Simulation summary

Within DFT-r2SCAN, a neutral selenium vacancy ($\mathrm{Vac_{Se}}$) in GeV$_{4}$Se$_{8}$ (space group I$\bar{4}$m2, #119) (site 8i at 0.27 0 0.13, Se-rich) is found to have a unrelaxed formation energy of 2.54 eV and a change of net moment of -0.3 μB.
Within DFT-r2SCAN, a neutral gallium vacancy (VGa) in pyroxene-type BiGaO$_{3}$ (Ga-rich) is found to have a unrelaxed formation energy of 10.35 eV and a change of net moment of 1 μB.
A neutral indium vacancy (VIn) in silver indium sulfide (space group Pna2$_{1}$, #33) (In-rich) was studied in DFT-r2SCAN, where its unrelaxed formation energy equals 5.37 eV and its change of net moment equals 1 μB.
Within DFT-r2SCAN, a neutral aluminum vacancy (VAl) in Ag$_{3}$Ga$_{2}$AlSe$_{6}$ (space group I$\bar{4}$, #82) (Al-rich) is found to have a unrelaxed formation energy of 5.13 eV and a change of net moment of 1 μB.
Within DFT-r2SCAN, a neutral F vacancy in CsPO2F2 (space group Pnma) (site 4c at 0.48 0.25 0.95, F-rich) is found to have a unrelaxed formation energy of 5.43 eV and a change of net moment of 1 μB.
Within DFT-r2SCAN, a neutral copper vacancy (VCu) in paramelaconite (Cu$_{4}$O$_{3}$) (site 8d at 0 0 0.5, Cu-rich) is found to have a unrelaxed formation energy of 1.21 eV.
Within DFT-r2SCAN, a neutral silver vacancy (VAg) in chalcopyrite silver aluminum selenide (Ag-rich) is found to have a unrelaxed formation energy of 1.19 eV.
A neutral scandium vacancy (VSc) in LaScGe (space group I4/mmm, #139) (Sc-rich) was studied in DFT-r2SCAN, where its unrelaxed formation energy equals 2.20 eV and its change of net moment equals -3.1 μB.